gaseous PMe2Ph, name: dimethyl(phenyl)phosphine by binary-encounter-Bethe (BEB) theory on Hartree-Fock orbitals with an ωB97M-V threshold (remark: not checked against measurements) → total ionization cross section at an incident electron energy of 10 eV 0.635 Å², total ionization cross section at an incident electron energy of 12 eV 1.80 Å², total ionization cross section at an incident electron energy of 15 eV 3.88 Å², total ionization cross section at an incident electron energy of 20 eV 8.46 Å², total ionization cross section at an incident electron energy of 30 eV 15.3 Å², total ionization cross section at an incident electron energy of 50 eV 20.8 Å²
an O vacancy near the interface of monoclinic HfO2(001) on amorphous SiO2, 1.7 Å into the monoclinic HfO2 from interface 2, at a site bonded to 3 Hf by hybrid DFT (HSE06) (remark: one site in one model; not converged with the cell's size; this method missed its lab check; includes rebonding) → vertical charge-transition level from +2 to +1, measured from the m-HfO2 valence-band maximum 5.62 eV, structural relaxation energy after vertical charging, q = +2 to q = +1 1.50 eV, vertical charge-transition level from +1 to +2, measured from the m-HfO2 valence-band maximum 2.24 eV, structural relaxation energy after vertical charging, q = +1 to q = +2 1.88 eV, ΔQ between the relaxed geometries of charge states +2 and +1 15.7 amu^½ Å
O2_S in free-standing monolayer 1T-ZrS2 by hybrid DFT (HSE06) (remark: the defect holds the carrier little better than the perfect sheet does; the same atoms are lower as another defect; one charge is never the lowest in HSE06 (negative U); such values missed their lab check) → trap level Et − Ev (+/0) -0.17 eV, trap depth Ec − Et (+/0) 2.23 eV, vacuum-referenced (+1/0) charge transition level -7.28 eV
ZnInGaO4 (space group R3m), Hf on Zn's site, ordered model, charge +2, no free-carrier scattering, 1e20 defects/cm³, 300 K, relaxation-time approximation by PBEsol (partly with r²SCAN force constants) + T-matrix and Boltzmann transport (remark: the same calculation in r2SCAN missed its lab check on dopants that give free carriers; the defect's scattering is probably a little low; the real, disordered material conducts heat much less well) → frequency below which phonons carry 50% of the heat 1.3 THz, MFP at the 50% point of the phonon thermal conductivity accumulation function 220 nm